Calculated properties

We ran HSE06+SOC on holes in beta-Ca2SiO4 [P21/c] (remark: The holes are so heavy that they may hop rather than move in bands, which the calculation assumes) and found that its thermopower at 900 K for a doping level of 1e+18 cm⁻³ is 845 uV/K, its thermopower at 900 K for a doping level of 1e+19 cm⁻³ is 647 uV/K, its thermopower at 900 K for a doping level of 1e+20 cm⁻³ is 448 uV/K and its thermopower at 900 K for a doping level of 1e+21 cm⁻³ is 249 uV/K.